Simulation summary

* AlAgS2 in P3m1: r²SCAN wavenumber of the lowest-lying optical phonon at the Brillouin zone centre (negative if imaginary) 34.46 cm-1, average ε∞ 6.811, directionally averaged long-wavelength refractive index 2.610, linear birefringence (e-ray index minus o-ray index) 0.193; vs measured: AlAgS2 (chalcopyrite, I-42d): refractive index 2.3
* InLiPdBa in R3m: PBEsol wavenumber of the lowest-lying optical phonon at the Brillouin zone centre (negative if imaginary) 56.15 cm-1
* Mn2B in I4/mcm: HSE06 wavenumber of the lowest-lying optical phonon at the Brillouin zone centre (negative if imaginary) -81.81 cm-1
* C3IN in P21/m: HSE06+D3 wavenumber of the lowest-lying optical phonon at the Brillouin zone centre (negative if imaginary) 23.15 cm-1